Simulation summary

With r²SCAN, we obtain for the neutral O vacancy (site 2 of 4) in Ti3GeO8 (P-4m2, no. 115) (48-atom supercell, elemental reference states) a formation energy of 5.48 eV. Calculations on neutral antisite C on the N sublattice in ZnCN2 (R-3m, no. 166) (32-atom supercell, elemental reference states) with r²SCAN (remark: doubtful) yield a formation energy of 3.08 eV. Calculations on the neutral K vacancy (site 2 of 2) in K3Ta2FeO9 (P-3m1, no. 164) (30-atom supercell, elemental reference states) with GGA-PBEsol yield a formation energy of 4.26 eV. With MS0, we obtain for a neutral O vacancy (site 4 of 5) in Cs2Al2P2O9 (P-1) (45-atom cell, from the pure elements) (remark: doubtful: it includes the strain energy of another functional's geometry) a formation energy of 4.27 eV. With r²SCAN+rVV10+SOC, we obtain for the neutral Si vacancy (site 3 of 6) in Sn5Ge5Si6 (P3m1, no. 156) (48-atom supercell, elemental reference states) (remark: doubtful: it includes the strain energy of another functional's geometry) a formation energy of -0.53 eV. Calculations on the neutral Hg vacancy (site 1 of 2) in MgCd2Hg2Te5 (Cm, no. 8) (30-atom supercell, elemental reference states) with r²SCAN+SOC (remark: doubtful: it includes the strain energy of another functional's geometry) yield a formation energy of 1.87 eV. Calculations on neutral antisite Sc on the Y sublattice (site 2 of 3) in Y3Sc2GaN6 (Cm, no. 8) (36-atom supercell, elemental reference states) with MACE-MPA-0+D3(BJ) (machine-learned potential) yield a formation energy of -0.31 eV. With GGA-PBEsol, we obtain for the neutral S vacancy (site 1 of 2) in TiS2 (I4/m, no. 87) (Ti-rich environment, 36 atoms per supercell) a formation energy of -0.26 eV. With r²SCAN, we obtain for a neutral Ga-on-Sb antisite in Ga4N2PSb (Pmm2) (32-atom cell, from the pure elements) a formation energy of -1.28 eV. Calculations on the neutral Fe vacancy (site 4 of 4) in Fe13Co3 (P4/mmm, no. 123) (Co-rich environment, 32 atoms per supercell) with MACE-MPA-0 (machine-learned potential) yield a formation energy of 2.16 eV. Calculations on a neutral B interstitial in Nb5B2As (Fmmm) (32-atom cell, from the pure elements) with GGA-PBEsol yield a formation energy of 2.29 eV. With LDA, we obtain for a neutral As-on-Ga antisite (next to 1 As and 3 P) in In5Ga2P6As (R3m) (42-atom cell, from the pure elements) (remark: doubtful: it includes the strain energy of another functional's geometry) a formation energy of 1.79 eV. Calculations on a neutral I vacancy (site 1 of 3) in Na4AgI5 (R-3m) (30-atom cell, from the pure elements) with TM (remark: doubtful: it includes the strain energy of another functional's geometry) yield a formation energy of 3.84 eV. With BEEF-vdW, we obtain for the neutral Rh vacancy in Zr2RhNiCu2In2 (P-4m2, no. 115) (32-atom supercell, elemental reference states) (remark: doubtful: it includes the strain energy of another functional's geometry) a formation energy of 1.50 eV. Calculations on the neutral Se vacancy (next to 3 Cd and 1 Mg) in Mg3Cd4S4Se3 (P1, no. 1) (28-atom supercell, elemental reference states) with r²SCAN yield a formation energy of 3.20 eV. With GGA-PBEsol, we obtain for neutral antisite Ta on the W sublattice in Ta3W (R-3m, no. 166) (W-rich environment, 32 atoms per supercell) a formation energy of 0.13 eV.